r2SCAN+rVV10 run on GaBi2SbTe6 (space group Pm, No. 6), Pm-ordered, unlike-pair fraction 50% finished: E_rel (reference: Pm ordering, 30% unlike pairs) = -3.942 meV atom⁻¹